Simulation summary

oxygen vacancy near the a-HfO₂/a-In₃GaZn₂O₈ interface, 0.8 Å into the amorphous HfO2 from interface 1, total charge 0, reaction: the O vacancy + H2 → 2 H on its cations by DFT (r2SCAN) (remark: one path at one site in one model; may include a change elsewhere in the stack; only H's modes are counted; not checked against measurements) → zero-point correction to the forward barrier (with hydrogen) -0.201 eV, zero-point correction to the forward barrier (with deuterium) -0.142 eV, zero-point correction to the reverse barrier (with hydrogen) -0.117 eV, zero-point correction to the reverse barrier (with deuterium) -0.083 eV, zero-point correction to the reaction energy (with hydrogen) -0.084 eV, zero-point correction to the reaction energy (with deuterium) -0.059 eV
an O vacancy near the interface of amorphous SiO2 on amorphous InGaZnO4, 0.1 Å into the amorphous SiO2 from interface 2, total charge +1, reaction: H in the O vacancy → the vacancy + H on a nearby anion by DFT (r2SCAN) (remark: one path at one site in one model; only H's modes are counted; not checked against measurements) → zero-point correction to the forward barrier (with hydrogen) -0.086 eV, zero-point correction to the forward barrier (with deuterium) -0.061 eV, zero-point correction to the reverse barrier (with hydrogen) -0.165 eV, zero-point correction to the reverse barrier (with deuterium) -0.117 eV, zero-point correction to the reaction energy (with hydrogen) 0.080 eV, zero-point correction to the reaction energy (with deuterium) 0.056 eV
dangling bond on a silicon atom with two Si and one O nearest neighbors, in the vicinity of the interface of the Si(001)/SiO₂/HfO₂ stack, 0.5 Å into the Si from interface 4, the lower (001) face of Si against SiO2, total charge +1, reaction: Si-H + H in a bond of the channel → bare Si + H2 by DFT (r2SCAN) (remark: one path at one site in one model; only H's modes are counted; the same calculation in HSE06 missed its lab check) → zero-point correction to the forward barrier (with hydrogen) -0.080 eV, zero-point correction to the forward barrier (with deuterium) -0.057 eV, zero-point correction to the reverse barrier (with hydrogen) -0.038 eV, zero-point correction to the reverse barrier (with deuterium) -0.027 eV, zero-point correction to the reaction energy (with hydrogen) -0.042 eV, zero-point correction to the reaction energy (with deuterium) -0.030 eV
silicon dangling bond with three carbon back bonds near the interface between SiO₂ and the polar surfaces of 4H-SiC, 0.8 Å into the 4H-SiC from interface 1, the Si face, (0001), of 4H-SiC against SiO2, total charge 0, reaction: Si• + NH3 → Si-NH2 + H by DFT (r2SCAN) (remark: one path at one site in one model; an end point may not be fully relaxed; more than one step, with one saddle converged; the path dips below its start; only H's modes are counted; not checked against measurements) → zero-point correction to the forward barrier (with hydrogen) -0.195 eV, zero-point correction to the forward barrier (with deuterium) -0.138 eV, zero-point correction to the reverse barrier (with hydrogen) 0.015 eV, zero-point correction to the reverse barrier (with deuterium) 0.011 eV, zero-point correction to the reaction energy (with hydrogen) -0.210 eV, zero-point correction to the reaction energy (with deuterium) -0.149 eV
oxygen vacancy near the a-Al₂O₃/a-InGaZn₄O₇ interface, 0.1 Å into the amorphous Al2O3 from interface 1, total charge +1, reaction: H in the O vacancy → the vacancy + H on a nearby anion by DFT (r2SCAN) (remark: one path at one site in one model; only H's modes are counted; not checked against measurements) → zero-point correction to the forward barrier (with hydrogen) -0.038 eV, zero-point correction to the forward barrier (with deuterium) -0.027 eV, zero-point correction to the reverse barrier (with hydrogen) -0.182 eV, zero-point correction to the reverse barrier (with deuterium) -0.128 eV, zero-point correction to the reaction energy (with hydrogen) 0.144 eV, zero-point correction to the reaction energy (with deuterium) 0.102 eV
O vacancy near the interface of monoclinic HfO₂(001) on amorphous SiO₂, 6.0 Å into the amorphous SiO2 from interface 1, total charge +1, reaction: Si-H-Si → Si-Si + H on a nearby anion by DFT (r2SCAN) (remark: one path at one site in one model; only H's modes are counted; not checked against measurements) → zero-point correction to the forward barrier (with hydrogen) -0.087 eV, zero-point correction to the forward barrier (with deuterium) -0.062 eV, zero-point correction to the reverse barrier (with hydrogen) -0.149 eV, zero-point correction to the reverse barrier (with deuterium) -0.106 eV, zero-point correction to the reaction energy (with hydrogen) 0.062 eV, zero-point correction to the reaction energy (with deuterium) 0.044 eV
a Ga dangling bond (backed by two As and one O) near the interface of Al2O3 on Ga-terminated GaAs(001), 0.5 Å into the GaAs from interface 2, the lower cation-terminated (001) face of GaAs against Al2O3, total charge 0, reaction: Ga• + HF → Ga-F + H by DFT (r2SCAN) (remark: one path at one site in one model; the released atom ends up bonded, not free; only H's modes are counted; not checked against measurements) → zero-point correction to the forward barrier (with hydrogen) -0.007 eV, zero-point correction to the forward barrier (with deuterium) -0.005 eV, zero-point correction to the reverse barrier (with hydrogen) -0.067 eV, zero-point correction to the reverse barrier (with deuterium) -0.048 eV, zero-point correction to the reaction energy (with hydrogen) 0.060 eV, zero-point correction to the reaction energy (with deuterium) 0.043 eV
a Si dangling bond (backed by two N and one O) near the interface of Si2N2O on Si(001), 3.5 Å into the amorphous Si2N2O from interface 1, total charge 0, reaction: Si• + H2 → Si-H + H by DFT (r2SCAN) (remark: one path at one site in one model; only H's modes are counted; not checked against measurements) → zero-point correction to the forward barrier (with hydrogen) -0.144 eV, zero-point correction to the forward barrier (with deuterium) -0.102 eV, zero-point correction to the reverse barrier (with hydrogen) -0.057 eV, zero-point correction to the reverse barrier (with deuterium) -0.040 eV, zero-point correction to the reaction energy (with hydrogen) -0.087 eV, zero-point correction to the reaction energy (with deuterium) -0.061 eV